DFT results

amorphous As2Se3, reaction As-As + HCl → As-Cl + H-As of one molecule with one As-As bond, at one 2.52 Å bond picked as typical, with the attacked As bonded to 2 Se and 1 As, and the leaving As to 2 Se and 1 As at angles of 93° and 106° to the bond, in the product
functional: r²SCAN+rVV10
remark: a learned potential made the glass
distance between the attacked and leaving As atoms: 3.82 Å
distance between the attacked As and the Cl of the molecule: 2.34 Å
internuclear distance r from the transferred H to the Cl of the attacking molecule: 2.85 Å
d(As_leaving–H_transferred): 1.52 Å